Computed values

Compound  Space group  System  Theory  Remark  Result
Pt₅Al₃  Pbam  palladium atom occupying a platinum lattice site (next to 5 Al and 7 Pt), 1 in 20  HSE06  -  substitution energy 0.01 eV
Zr₅In₃  P6₃/mcm  neutral indium monovacancy, 32-atom cell, In-rich  LDA  doubtful: it includes the strain energy of another functional's geometry  E_form 3.32 eV
Ca₂Zn₂As₃  P-1  -  r2SCAN+D3(BJ)-ATM  -  theoretical max. energy gap near EF 0.506 eV; theoretical gap between the highest occupied and lowest unoccupied levels 0.506 eV
InAl₃P₃Sb  R3m  neutral indium monovacancy, 32-atom cell, from the pure elements  AM05  doubtful: it includes the strain energy of another functional's geometry  E_form 3.57 eV
Mg₂CuNiGe₂  -  (010) slab, about 12 Å thick ({001} on the underlying tetragonal axes), with In for the outermost Mg  HSE06  doubtful  average DOS within approximately ±0.2 eV of the Fermi level 0.449 states/eV per atom
SrHf₁₄Si₉  P1  far pair  SCAN+rVV10  doubtful: it includes the strain energy of another functional's geometry  binding energy Eb of the defect pair (negative for attraction) 1.115 eV
In2Ga2S3Se3  C2  (100) surface, 14.3 Å film  mBEEF  -  electron affinity χ 5.44 eV
AuInCr₄S₈  F-43m  -  r2SCAN  -  length of lattice vector a 10.22 Å
SrYPt₂P₂  P-3m1  neutral platinum-on-yttrium antisite, 24-atom cell  HISS  -  average DOS within approximately ±0.4 eV of the Fermi level 0.229 states/eV per atom
Ni₅Al  P-62m  -  r2SCAN+rVV10  doubtful: it includes the strain energy of another functional's geometry  ΔEf -0.22 eV atom⁻¹
Ca2RuNiGe2  P-4m2  Co substituting for Ru, 1 in 4  PBEsol+DMFT  -  maximum long-time d-shell magnetic moment in the paramagnetic phase 0.644 μ_B; largest instantaneous d-shell moment m_inst 1.471 μ_B
PtNi₂B  Cmcm  -  PBEsol  -  ΔEf -0.28 eV atom⁻¹
Ca₂HgBr₆  C2/m  -  r2SCAN+D3(BJ)-ATM  -  theoretical energy gap 2.39 eV
SrIn₅ (11-20)  P6/mmm  10.3 Å film  HSE06  -  work function 3.56 eV
Sc₄PdAg₃ (110)  P4/mmm  11.8 Å film  PET-OMat-S (machine-learned potential)  -  surface energy per unit area 1.02 J m-2
ZrMoN  P4/nmm  -  PBEsol  -  average DOS within approximately ±0.2 eV of the Fermi level 0.443 states/eV per atom; polycrystalline shear modulus in the Voigt-Reuss-Hill approximation 144.8 GPa; Young's modulus E in the Hill approximation 367.1 GPa; C11 466.3 GPa; C12 163.8 GPa; C13 155.8 GPa
ZrSnTeS3  -  sheet  PBEsol  doubtful  work function 5.60 eV
Ti₄C₂SbP (11-20)  P-6m2  7.9 Å film  r2SCAN  -  average DOS within approximately ±0.2 eV of the Fermi level 0.425 states/eV per atom
Hf₆Al₂N  Fm-3m  -  HSE06  -  average DOS within approximately ±0.4 eV of the Fermi level 0.657 states/eV per atom
Cs2PdS2  Cmc21  (100) surface, 3.7 Å film  r2SCAN  -  VBM depth below vacuum 3.42 eV
Ti₄InSnC₂ (11-20)  P-6m2  6.2 Å film  LDA  -  work function 3.77 eV
quadruple perovskite YCr₄Cu₃O₁₂  -  -  PBEsol  -  average DOS within approximately ±0.4 eV of the Fermi level 0.441 states/eV per atom; spin polarisation of the electronic states near the Fermi level 65.58 %; largest on-site spin moment 1.735 μ_B
TiNbGaC  P6₃mc  neutral titanium-on-niobium antisite, 32-atom cell, from the pure elements  r2SCAN  -  E_form -0.43 eV
TiMo₃Ga₂C₂  P3m1  -  r2SCAN  -  ΔEf -0.38 eV atom⁻¹
AuNi₃Sn₃ (010)  Cm  8.0 Å film  PET-OMat-S (machine-learned potential)  -  surface energy per unit area 1.07 J m-2
PuPt₂Si₂ (100)  P4/nmm  6.3 Å film  MACE-MPA-0 (machine-learned potential)  not the ground state  surface energy per unit area 1.22 J m-2
TaNi5  C2/m  (100) surface, 3.8 Å film  r2SCAN  -  average nearest-neighbor distance ⟨dNN⟩ 2.406 Å; z_max − z_min of the slab's atomic positions 2.367 Å; shortest interatomic distance 2.367 Å
Cs4Cu3AgO4  Fmm2  -  r2SCAN  -  electron band mass 0.40 mₑ
RbBe₄As₃  P4/mmm  neutral beryllium monovacancy, 32-atom cell  r2SCAN  -  mean outward relaxation of the nearest neighbours around the defect -0.025 Å; max. displacement of host atoms 0.105 Å
Ti₂MoGa₂  P4/mbm  germanium atom occupying a gallium lattice site, 1 in 12  PET-MAD-S 1.6 (machine-learned potential)  -  substitution energy -0.71 eV
TaWS₃Se  Pm  two-dimensional structure, 3 layers  r2SCAN  doubtful  work function 5.69 eV
Ga₂Sn₂Bi (100)  P4/mbm  8.5 Å film  r2SCAN+SOC  doubtful  average DOS within approximately ±0.2 eV of the Fermi level 0.410 states/eV per atom